DFT results

compound, symmetry, case, functional, remark, result, observed
Pd2AgCuIn, R3m, "neutral Ag-on-In antisite, 35-atom cell", r2SCAN+D3(BJ), -, density of states N(E) averaged over approximately E_F ± 0.4 eV 0.501 states/eV per atom, -
CuPtRhNb, I-4m2, "iron substituting for rhodium, 1 in 8", PBEsol, -, density of states N(E) averaged over approximately E_F ± 0.4 eV 0.495 states/eV per atom; spin polarization P close to the Fermi level -11.62 %; total magnetic moment per cell 1.001 Bohr magnetons; largest single-site spin moment (m_max) 1.364 Bohr magnetons, -
In5AgMg4, P4/mmm, "neutral indium vacancy defect (site 3 of 3), 40-atom cell, from the pure elements", PET-OMat-S (machine-learned potential), doubtful: it relaxed to a cell whose proportions differ from the given one's by over 8%, formation energy 0.70 eV, -
Co3W, -, "(100)-oriented film, about 8 Å thick ({0001} on the underlying hexagonal axes)", r2SCAN, -, density of states N(E) averaged over approximately E_F ± 0.2 eV 0.672 states/eV per atom; spin polarization P close to the Fermi level -19.50 %; largest single-site spin moment (m_max) 1.462 Bohr magnetons, -
SnInAu, Cm, "zinc substituting for indium (site 2 of 4), 1 in 12", PBEsol, -, substitution energy 0.29 eV, -
Rh3Cr, Pm-3m, "cadmium substituting for rhodium, 1 in 24", PBEsol, -, substitution energy 1.02 eV, -
chalcopyrite copper aluminum diselenide, I-42d, -, DD-RSH-CAM, -, calculated largest energy gap near the Fermi level 2.757 eV; calculated energy gap between occupied and unoccupied states 2.757 eV, "band gap 2.65 eV (chalcopyrite, 110 K, direct)"
ordered Cd0.625Hg0.375Se0.75Te0.25, P1, "neutral selenium vacancy defect (site 1 of 6), 32-atom cell", HSE06, -, calculated largest energy gap near the Fermi level 1.382 eV; calculated energy gap between occupied and unoccupied states 1.382 eV, -
UMgBa2O6, Fm-3m, "neutral hydrogen interstitial, 40-atom cell", PBEsol, -, total magnetic moment per cell 1 Bohr magnetons; largest single-site spin moment (m_max) 0.339 Bohr magnetons, -
Y4SeS2, R-3m, "(10-11) surface, 6.6 Å film", BEEF-vdW, -, electron work function 3.69 eV, -
SmVO4, -, "(101) film, about 9 Å thick", r2SCAN+SOC, -, net magnetization 0.83 μB per atom, -
SbGaTe3, P21/m, "sheet, 1 layer", rVV10, -, calculated E_gap 0.15 eV, -
CmSe2, P4/nmm, "tellurium substituting for selenium (8-fold site), 1 in 16", PBEsol, -, "lattice parameter along the a axis 4.078 Å; lattice parameter c 8.325 Å; doped-site bond distance d_avg, averaged over the 8 nearest neighbours 2.999 Å; change in cell volume per atom 1.639 %", -
Al6Ag, R-3m, "cadmium substituting for silver, 1 in 4", r2SCAN+SOC, -, substitution energy 0.44 eV, -
ScAg8Zn4, C2/m, -, HSE06, -, density of states N(E) averaged over approximately E_F ± 0.4 eV 0.358 states/eV per atom, -
hexagonal delafossite CuYO2, -, "lutetium substituting for yttrium, 1 in 8", r2SCAN, -, "lattice parameter along the a axis 3.520 Å; lattice parameter c 11.34 Å; doped-site bond distance d_avg, averaged over the 6 nearest neighbours 2.244 Å; change in cell volume per atom -0.689 %", -
CuAu, R-3m, "nickel substituting for gold, 1 in 16", PBEsol, -, substitution energy 0.09 eV, -
FeAgS2O8, C2/m, "titanium substituting for iron, 1 in 4", PBEsol, not the ground state, substitution energy -5.48 eV, -
ordered Ga0.25Al0.75As, R3m, "neutral arsenic vacancy defect (site 6 of 8), 48-atom cell, from the pure elements", LDA, doubtful: it includes the strain energy of another functional's geometry, formation energy 4.11 eV, -
Si4CGe3(11-20) surface, P3m1, 7.4 Å film, r2SCAN, -, mean nearest-neighbour distance 2.179 Å; slab thickness between the outermost nuclei 6.610 Å; minimum nearest-neighbour distance 1.789 Å, -
Rh2NiIn3, P-3m1, -, HSE06, doubtful: it includes the strain energy of another functional's geometry, E_form -0.48 eV per atom, -
IrHf2, I4/mmm, -, HSE06, -, calculated E_gap 0.00 eV, -
Al5PdRh4(110) surface, P4/mmm, 4.2 Å film, PBEsol, -, electron work function 4.90 eV, -
strontium trisulfide(100) surface, P-421m, 10.0 Å film, r2SCAN, -, E_vac − E_VBM 5.37 eV, -